| formula | space group | system | functional | ΔEf [eV] |
|---|---|---|---|---|
| monoclinic VTaO4 | #13 | neutral antisite vanadium on the Ta sublattice, 24-atom supercell, elemental reference states | GGA-PBEsol | 1.29 |
| cubic Na3AuIn2 | #227 | neutral antisite Au on the Na sublattice (Au_Na), 24-atom supercell, elemental reference states | GGA-PBEsol | 0.24 |